[PBE] In3Ta (Fm-3m, #225): enthalpy of formation = 0.68 eV/atom
[PBEsol] WSiC2(11-20) surface (R3m, #160), 9.3 Å film: WF = 4.73 eV
[PBEsol] m-HfO2(001) surface, 7.8 Å film: valence band maximum below the vacuum level = 7.25 eV
[rSCAN] Si2SnGe (Pmm2, #25), neutral interstitial H (H_{i}), 24-atom cell: theoretical E_LUMO − E_HOMO = 0.000 eV
[PBEsol] NiCo2Nb (P4/mmm, #123): second-order elastic constant C13 = 193.5 GPa, second-order elastic constant C33 = 364.9 GPa, second-order elastic constant C44 = 163.7 GPa, ν (Hill average) = 0.277
[HSE06@PBE] GeSi3O8 (C2, #5), neutral Si vacancy defect (v_{Si}) (site 2 of 2), 24-atom cell: theoretical largest gap near EF = 2.692 eV, theoretical E_LUMO − E_HOMO = 2.102 eV, net μ_spin per cell = 4 μ_B, largest atomic spin magnetic moment = 0.562 μ_B
[MACE-MPA-0+D3(BJ) (machine-learned potential)] Mo2Se3Te (Pmn2_1, #31), neutral Se on the Mo site (Se_{Mo}) (next to 6 Se), 24-atom cell, from the pure elements: E_form = 3.58 eV
[SevenNet-0 (machine-learned potential)] AlCuPt (Ima2, #46) (remark: doubtful: it relaxed to a cell whose proportions differ from the given one's by over 8%): enthalpy of formation = -0.51 eV/atom
[PBE] Co4GeSi3 (R3), Ni substituting for Co (next to 6 Co, 1 Ge and 6 Si), 1 in 16: lattice constant a = 6.337 Å, unit-cell parameter c = 7.831 Å, average distance from the impurity site to the 13 nearest atoms = 2.578 Å, volume change per atom = 0.214 %
[r2SCAN] ZrHfN2 (P-6m2, #187), Ti dopant on a Zr site (Ti_{Zr}), 1 in 9: substitution energy E_sub = 0.49 eV
[PBE] GaNi2Al (Fm-3m), neutral Al-on-Ni antisite, 32-atom cell: avg. 1NN radial relaxation around the defect (+ outward, − inward) = 0.105 Å, maximum atomic displacement in the host lattice = 0.115 Å
[PET-OMat-S (machine-learned potential)] Ga4Sb2AsP (P-42m, #111): incompressibility = 53 GPa
[LDA] CuAu-type PtNi(110) surface, 15.4 Å film: magnetic moment = 0.50 μB per atom
[LDA] Mg2AsI(11-20) surface (R3m, #160), 6.6 Å film (remark: doubtful: the cell's symmetry or starting geometry may have kept it from a lower structure): theoretical direct gap Eg,dir = 1.248 eV
[PBE+D3(BJ)] B1 RbI, neutral interstitial Cu (Cu_{i}), 32-atom cell: net μ_spin per cell = 1 μ_B, largest atomic spin magnetic moment = 0.646 μ_B
[r2SCAN+rVV10] TaWS2Se2 (P-6m2), Bi substituting for Se, 1 in 8 (remark: doubtful: the cells may differ in a second way, such as a distortion that only some of them made, so their differences needn't come from the stated change): electronic density of states near the Fermi level (within about 0.4 eV) = 0.431 states/eV per atom
[PBEsol] Fe2Si (P-3m1, #164): magnetic moment = 0.67 μB per atom
[r2SCAN] MgO, neutral Mg vacancy defect (v_{Mg}), 32-atom cell: avg. 1NN radial relaxation around the defect (+ outward, − inward) = 0.096 Å, maximum atomic displacement in the host lattice = 0.096 Å
[PBEsol] GaIn2AlTe2Se2 (C2, #5): enthalpy of formation = -0.24 eV/atom
[MACE-MPA-0+D3(BJ) (machine-learned potential)] Ga4TeSe2S (Cm, #8): incompressibility = 32 GPa
[rVV10] Fe2SSe (P2_1/m, #11), two-dimensional (2D) nanosheet, 2 layers (remark: doubtful): WF = 4.68 eV
[PBE] Mo2Nb(010) surface (Fmmm, #69), 4.5 Å film (remark: doubtful: it includes the strain energy of another functional's geometry): surface energy σ = 2.55 J/m²
[PBEsol] hcp Li (P6_3/mmc, #194), Mg substitutional (Mg_{Li}), 1 in 48: substitution energy E_sub = -0.11 eV
[WC] Mo3W2(100) surface (C2/m, #12), 12.9 Å film: electronic density of states near the Fermi level (within about 0.2 eV) = 0.751 states/eV per atom